Computed values

[GGA-PBEsol] Sn4S5Se3 [Cm, No. 8], -1.2% [010] uniaxial strain: strain-induced change in total energy = 0.854 meV/atom, uniaxial stress (+ tensile, − compressive) = -0.848 GPa
[HSE06@PBE] GaInO3 [Cm]: computed minimum vertical band gap = 2.637 eV [experiment: GaInO3 (β-Ga2O3 type, C2/m): band gap 3.3 eV (approximate)]
[GGA-PBEsol] half-Heusler TiPdSn [F-43m]: crystal density = 7.871 g/cc, mean nearest-neighbour distance = 2.654 Å, unit cell dimension a = 6.130 Å, average Ti-site bond length (4 nearest neighbors) = 2.654 Å
[GGA-PBEsol] BaGeZr2O6 [Pmm2] (remark: without LO-TO splitting): highest phonon wavenumber at q = 0 (without LO–TO splitting) = 708 cm⁻¹
[GGA-PBEsol] BAlN2 [P3m1, No. 156]: crystal density = 3.326 g/cc, mean nearest-neighbour distance = 1.641 Å, unit cell dimension a = 2.851 Å, c-axis length = 4.669 Å, average B-site bond length (4 nearest neighbors) = 1.675 Å
[PBE0@PBE] AlBAs2 [R3m, No. 160], uniaxially strained by +3% along [0001], zero transverse strain: computed minimum vertical band gap = 1.972 eV
[PW91] Mg2CdZnO4 [P4/mmm, No. 123], -0.5% (100) biaxial strain: softest optical mode frequency at q = 0 (negative if unstable) = 99.72 cm⁻¹
[GGA-PBE] LuTi2S4I [P4/mmm, No. 123]: computed band gap Eg = 0.00 eV
[PET-MAD-S 1.6 (machine-learned potential)] Ru3Ga4 [C2/m, No. 12]: B0 = 119 GPa
[GFN1-xTB (tight binding)] molybdenum sulfide selenide (MoSeS) [P-6m2, No. 187] (remark: doubtful: it relaxed to a cell whose proportions differ from the given one's by over 8%): mh* (harmonic average over directions) = 1.208 m_e
[PET-MAD-S 1.6 (machine-learned potential)] indium(III) phosphide (InP) [P6_3mc, No. 186], at the lattice parameters of InAs: softest optical mode frequency at q = 0 (negative if unstable) = 63.20 cm⁻¹
[HSE06@PBE] beta-silicon nitride, P63 starting geometry: computed minimum vertical band gap = 6.033 eV [experiment: Si3N4 (γ, spinel, Fd-3m): band gap 5.05 eV (direct)]
[LDA] niobium phosphide (NbP) [Fm-3m, No. 225]: mean atomic volume = 15.6 Å^3/atom
[PET-OMAD-S (machine-learned potential)] GaAlN2 [F-43m]: total-energy difference E − E(ordered P-4m2) = 3.763 meV/atom
[optB88-vdW] Pb2TiHfO6 [Pmm2, No. 25]: mean atomic volume = 13.7 Å^3/atom
[LDA] Si3CGe2 [P3m1, No. 156]: E_f = 0.34 eV per atom